DFT results

Crystal & Symmetry & Case & Theory & Remark & Result \\
\hline
the aqueous cleavage of the Si-O bond of Si(OH)2F-OSiH3 (a cluster model of SiO2) by water (helped by H3PO4) & - & 3 further explicit waters, etchant at 1 mol/L, associative path & r2SCAN-D4/SMD//B3LYP-D4 & this method missed its lab check & Gibbs free energy barrier at 25 °C (largest rise from the reactants or any preceding minimum) 47.9 kJ mol⁻¹; log10 of the pseudo-first-order Eyring rate constant per bond in s⁻¹ at 25 °C and 1 mol/L etchant 4.4 \\
anatase-phase TiO2/GeO2 superlattice with (001) interfaces & - & 2/2 cation-plane stacking, zero stress, P21/m, ideal anatase axes a ≤ b & PBEsol on r2SCAN+rVV10 geometries & not checked against measurements & average BEC of O along a -2.55 e; mean oxygen dynamical effective charge along the b axis -2.66 e; avg. O Born effective charge (BEC, cc component) -2.34 e \\
β-Si3N4 & P63/m & Al on Si's site next to C on Si's site, charge 0, C1 symmetry, local vibrational mode: the highest of 3 & r2SCAN & - & harmonic wavenumber 1315 cm-1; vibrational frequency in the harmonic approximation with the defect's C labelled as ¹³C rather than ¹²C 1283 cm-1; harmonic wavenumber after ¹⁴N → ¹⁵N isotope substitution at an N site 1.36 Å from the defect C atom 1306 cm-1 \\
gas-phase SiCl4 + SiH3 → SiCl3 + SiH3Cl abstraction transition state & - & doublet pathway & ωB97X-D3(BJ) & - & distance between the Si and Cl atoms of the bond being broken 2.30 Å; Mayer bond order (MBO) of the Si–Cl bond being broken 0.77; incipient Si–Cl bond distance 2.38 Å; Si–Cl Mayer bond order (forming bond) 0.59 \\
reaction Ru(C6H6)(chd)(g) + 24 O3(g) → Ru(s) + 12 CO2(g) + 7 H2(g) + 24 O2(g) & - & chd: 1,3-cyclohexadiene & r2SCAN+rVV10//rev-vdW-DF2 & this method missed its lab check, putting depositions too far uphill & ΔE_rxn (electronic) -90.46 eV; free energy change of the reaction at 200 °C, 1 bar of each gas -103.04 eV; free energy change of the reaction at 300 °C, 1 bar of each gas -105.50 eV; free energy change of the reaction at 400 °C, 1 bar of each gas -107.93 eV \\
amorphous InGaZnO4 surface bearing 6.9 OH per square nanometre & - & etch step *In + *OH + HBr(g) → *In-Br + H2O(g) (HBr turning OH into H2O, with its Br going to In), 1.16 nm² supercell & HSE06-D3(BJ)//r2SCAN+rVV10 & not checked against measurements; no saddle was found; one patch of a glass that a learned potential made; the barrier from the intact adsorbed state is unknown; the surface is metastable, as it has a lower form & E_a,overall (largest rise from any state to a later one, incl. desorption) 0.36 eV \\
RuCl2(CO)3 + SiH2 → Ru(SiH2Cl)Cl(CO)3 (insertion, gas phase) & - & - & r2SCAN-D4//ωB97X-D3(BJ) & the same calculation in ωB97M-V missed its lab check on transition metals' reaction enthalpies & molar reaction enthalpy Δ_rH at T = 298 K -371.7 kJ mol⁻¹ \\
solid Y(C12H19N2)(C5H5)2 (C12H19N2 has SMILES CC(C)[N-]C(NC(C)C)=C1C=CC=C1) & - & molecular solid, space group: P21/c, formula units per primitive cell: 4 & r2SCAN-D4//rev-vdW-DF2 & the same calculation in rev-vdW-DF2 missed its lab check on differences between like compounds & static sublimation energy without vibrational contributions 131.5 kJ mol⁻¹; approximate solid-to-gas enthalpy change at 298 K (static energy change − 2RT) 126.5 kJ mol⁻¹; change in D4 dispersion energy on sublimation (static, gas minus crystal) 81.1 kJ mol⁻¹ \\
reaction Ir(cod)* → Ir(cyclo[CCH2CH2CHCHCH2CH2CH])* + H* on Ir(211) & - & cod: 1,5-cyclooctadiene & RPBE//rev-vdW-DF2 & this method puts whole depositions too far uphill & reaction energy for separately adsorbed reactants and products -0.56 eV \\
non-crystalline In–Ga–Zn oxide with [In]:[Ga]:[Zn] = 5:1:3 & - & random atom, defects: none & r2SCAN ΔSCF & not checked against measurements; a learned potential made the glass & ΔE_B(O 1s) averaged over the 3 sites with a first coordination shell of 2 In and 1 Ga, measured from the mean O value in the film without defects 0.03 eV; O 1s core-level shift (CLS) averaged over the 3 sites with 2 In, 1 Ga and 1 Zn as bonded neighbours, referenced to the mean O binding energy in the defect-free film 0.29 eV; ΔE_B(O 1s) averaged over the 3 sites with a first coordination shell of 2 In and 1 Zn, measured from the mean O value in the film without defects -0.62 eV; ΔE_B(O 1s) averaged over the 7 sites with a first coordination shell of 2 In and 2 Zn, measured from the mean O value in the film without defects 0.12 eV; mean O 1s core-level binding-energy shift over the 4 sites bonded to 3 In (relative to the O mean in the defect-free film) -0.50 eV; ΔE_B(O 1s) averaged over the 5 sites with a first coordination shell of 3 In and 1 Zn, measured from the mean O value in the film without defects -0.03 eV \\
amorphous In-Ga oxide (In:Ga = 3:1) & - & In atom (bonded to 6 O at 2.11 to 2.45 Å), defect-free, quenched sample 4 & HSE06 on r2SCAN geometries & such values missed their lab check, which had only other elements; a learned potential made the glass & C_Q(¹¹⁵In) -126 MHz \\
4H-silicon carbide & - & complex formed by a Ti atom occupying a Si lattice site and a Si vacancy, 4H polytype, charge -2, spin 1, on the hexagonal site of Si and the quasi-cubic site of Si, about Cs symmetry, nucleus: Si with 4 C at 1.83 to 1.91 Å, 1.83 Å from the atom with the most spin, mean of 2 alike, the highest in isotropic coupling's size of 3 such & DD-PBE0 on HSE06 geometries & - & spin density integrated over the atom's Voronoi cell 0.004 electrons \\
amorphous indium gallium oxide with an atomic In:Ga ratio of 2:1 & - & In atom (neighbours O at 2.12, 2.16, 2.16, 2.19, 2.29 and 2.39 Å; nearest metal Ga at 3.13 Å; 2.61 Å from the defect) at interstitial H (charge +1; as a hydroxyl; nearest metals In at 2.4 Å, In at 2.6 Å, In at 2.7 Å, In at 2.7 Å and Ga at 2.9 Å) & HSE06 on r2SCAN geometries & such values missed their lab check, which had only other elements; a learned potential made the glass & C_Q(¹¹⁵In) 244 MHz; asymmetry η_Q of the quadrupole coupling tensor 0.52 \\
silica (SiO2) & - & recoiling O atom, α-quartz type, PKA coordinated by 2 Si, 180-atom supercell, 0 K, recoil direction [0.1 0.09 -0.19 1], 54° from the direction to a bonded neighbor, impact parameter 1.3 Å with the Si atom 1.0 Å ahead, PKA energy 15.7 eV, single trajectory & r2SCAN molecular dynamics & - & residual O vacancy count 1; residual Si vacancy count 0.00; residual misplaced atom count (interstitial, shifted or anti-site) 2; N_repl (same-species replacements) 0.00; final PKA displacement 3.0 Å \\
reaction Al(dmap)I2* → Al(dmap)I* + I* on Al/Ni-terminated NiAl(110) & - & dmap: 1-dimethylamino-2-propoxide & r2SCAN+rVV10//rev-vdW-DF2 & the same calculation in rev-vdW-DF2 missed its lab check; a bond is so stretched that an adsorbate may be little more than its pieces; the barrier may be far too high, as the path may not begin at the reactant's lowest pose; the path may not begin at the reactant's pose; no saddle was found on the path & E_a along the proposed path (from the adsorbed reactant) 0.86 eV \\
gas-phase reaction LaCp3(NH2Me) → LaCp3 + MeNH2 & - & - & a collision-limit estimate on PBE0-D3(BJ) & not checked against measurements & maximum possible log10 k∞ at 200 °C, k∞ in s⁻¹ 8.8; maximum possible log10 k∞ at 300 °C, k∞ in s⁻¹ 10.4; maximum possible log10 k∞ at 400 °C, k∞ in s⁻¹ 11.4 \\
gaseous Hf(C13H21)(Me)3 (C13H21 has SMILES CC(C)(C)c1cc[c-](C(C)(C)C)c1) & - & from the crystal with space group P21/c, 4 formula units per primitive cell & rev-vdW-DF2 & - & dipole moment 1.89 D; Hf-C bond length (avg.) 2.405 Å \\
gaseous RhCp(CO)(PF3)⁺ & - & doublet, cation of: carbonyl(cyclopentadienyl)(trifluorophosphine)rhodium & ωB97X-D3(BJ) & - & Hirshfeld partial charge on rhodium 0.32 e; sum of Hirshfeld atomic charges over the C5H5 ligand 0.34 e; q_Hirshfeld(CO) 0.12 e; Hirshfeld charge on the PF3 ligand 0.22 e; Hirshfeld spin density on Rh 0.59; Hirshfeld spin population of the cyclopentadienyl (Cp) group 0.30 \\
free-standing rutile (P42/mnm) TiO2(110) slab with 4 cation layers & - & double-sided adsorption, 2 NH3 per side per (2×1) cell of 38 Å² & one-shot HSE06 on r2SCAN+rVV10 orbitals and geometries & not checked against measurements; sensitive to the arrangement of H; one-shot gaps come out too wide in this compound; the k-mesh can miss a band edge & E_vac − E_CBM(bulk) averaged over both faces 1.38 eV \\
clean (111) surface of copper & - & surface Cu atom (bonded to 9 Cu, and to Cl of the adsorbate; level with the adsorbate-free surface's top heavy atom; one of 3 alike) beside reacted SiMe2Cl2 (split into C2H6ClSi (on Cu) and Cl (on Cu)), 1.14 nm⁻² coverage & r2SCAN+rVV10 & other products may be lower & shortest Cu–Cu bond length 2.48 Å; maximum Cu–Cu bond length 2.58 Å; surface–adsorbate Cu–Cl bond length 2.39 Å \\
non-crystalline In–Ga–Zn oxide with [In]:[Ga]:[Zn] = 1:3:6 & - & O atom (bonded to 1 Ga and 3 Zn at 1.87 to 2.11 Å), quenched structure 4, no defects & r2SCAN with semicore states & such values missed their lab check; a learned potential made the glass & ¹⁷O quadrupolar coupling constant C_Q -3.26 MHz \\
cubic diamond (carbon) & - & substitutional Be, spin state with total moment 3 μB for defect charge +1 and 2 μB for defect charge 0 & HISS & the spin is unsure; such barriers missed their lab check, and real ones can be far lower & classical barrier for hole capture at charge state 0 (configuration-coordinate diagram) 0.00 eV; Marcus hole-capture barrier, q = 0 0.01 eV \\
H-terminated Si(110) (one H per surface Si atom) & - & etch step (*Si)SiF3 + HF(g) + H2O(g) → *SiH + H2O(g) + SiF4(g) (HF breaking the last Si-Si back bond, with H2O as the proton's relay; once the site has reacted with 2 HF), cell area 1.25 nm² & r2SCAN+rVV10 & may include the relief of strain in an etched pit & outward dipole difference per cell, μ_final − μ_initial, between the surfaces after and before the step, with any gaseous product desorbed 0.16 e Å \\
In2O3 with an amorphous structure & - & O atom (bonded to 4 In at 2.15 to 2.34 Å), quenched structure 3, no defects & r2SCAN & such values missed their lab check; a learned potential made the glass & ¹⁷O quadrupolar coupling constant C_Q 1.77 MHz; asymmetry η_Q of the quadrupole coupling tensor 0.75 \\
the Σ7 (111) twist grain boundary in fcc Al & - & - & r2SCAN & - & r_max of interstitial sites (site centre to nearest nucleus) 2.00 Å \\
gaseous MgF2⁺ & - & doublet, cation of: magnesium difluoride & ωB97X-D3(BJ) & - & zero-point energy 0.092 eV \\
V_O defect in amorphous In-Zn oxide, In/Zn = 5/1 & - & 174-atom cell, configuration 5 & HSE06 + transition-state theory with r2SCAN prefactors & a learned potential made the glass; not checked against measurements; corrected for the glass's own relaxation & activation energy E_a for diffusion of the defect with charge +2 between 100 and 400 °C 0.91 eV; common logarithm of the pre-exponential diffusion constant D₀ in cm² s⁻¹, charge state +2, 100 to 400 °C -2.6 \\
CH2NH2/TiSi(210) adsorption system (Si-terminated surface, crystal axes chosen so that b < c < a) & - & - & rev-vdW-DF2 & - & shortest C-Si distance (adsorbate C, surface Si) 2.01 Å; shortest H-Ti distance (adsorbate H, surface Ti) 2.15 Å; shortest N-Ti distance (adsorbate N, surface Ti) 2.20 Å; longest C-H bond length in the adsorbate 1.12 Å; adsorbate C–N bond length 1.49 Å; adsorbate N–H bond length 1.02 Å \\
c-boron nitride & - & Cu at an interstitial site, charge state +1, free-carrier scattering neglected & r2SCAN + T-matrix and Boltzmann transport & this method missed its lab check on dopants that give free carriers; the defect's scattering is probably a little low; may not be converged in the phonon mesh & lattice thermal conductivity κ_L (300 K, 1e17 defects/cm³) 809 W/(m·K); κ_lat(300 K) at a defect concentration of 1×10¹⁸ cm⁻³ 774 W/(m·K); 300 K lattice thermal conductivity at a defect density of 1E19 cm-3 603 W/(m·K); phonon thermal conductivity at 300 K and a defect density of 1 × 10²⁰ cm⁻³ 235 W/(m·K) \\
Gd-substituted AlN in the layered hexagonal phase, kept flat, with Gd at 8.33% cation-site occupancy & - & film constrained in plane to the (0001) net of the wurtzite phase, equibiaxial strain 0%, alloy modeled by one Al44Gd4N48 SQS & r2SCAN+rVV10 & - & CN_eff(Al) 3.5; mean bond length of aluminum atoms 1.829 Å; CN_eff(Gd) 4.3; mean bond length of gadolinium atoms 2.171 Å; CN_eff(N) 3.3; mean bond length of nitrogen atoms 1.832 Å \\
bare W(110) & - & Mo(CO)6 adsorbed on a full inhibitor layer of trichloro(propyl)silane (bound by Si(nPr)Cl3 → SiC3H7* + 3 Cl*; 1.3 per nm²), less one molecule per cell,, 1.48 nm² cell & rev-vdW-DF2//r2SCAN+rVV10 & not checked against measurements; the adsorbed molecule has taken so much charge that it has all but reacted & E_ads of the molecule (negative = bound) -4.89 eV \\
first transition state in the aqueous cleavage of the Si-Si bond of Si(OSiH3)(SiH3)(OH)-SiH3 (a cluster model of silicon with oxygen) by F⁻ & - & 3 further explicit waters, etchant at 1 mol/L, associative path; at this point: Si-F forms & B3LYP-D4/C-PCM & - & Si–Si distance to the leaving group 2.350 Å; imaginary frequency magnitude 84 cm-1; Si···F distance for the bond being formed 2.618 Å; ∠(incoming group···central atom–leaving group) 76 degrees \\